Simulation summary

formula	case	functional	remark	integrated IR absorption intensity per cell, polarised along the surface normal [km/mol]
clean Si(100)-p(2×2) with buckled dimers	band of the symmetric C-H stretch of CH2 bonded to C and N (the lower in wavenumber of 2 such; one mode per cell) at the reacting site after the step Hf(NEtMe)4 → Hf(NEtMe)3* + NEtMe*, computational cell 1.2 nm² in area	rev-vdW-DF2	not checked against measurements; the product may have lower forms	14
α-cristobalite SiO₂(101) slab bearing 4.9 single silanols (≡Si-OH) per square nanometer of surface	band of the symmetric N-H stretch of NH2 bonded to Mo (one mode per cell) at the reacting site after the step O-MoCl4* + NH3 → O-MoCl3(NH2)* + HCl (earlier: MoCl5 binds at O-H and loses Cl as HCl), computational cell 1.6 nm² in area	rev-vdW-DF2	not checked against measurements; the product may have lower forms	0.1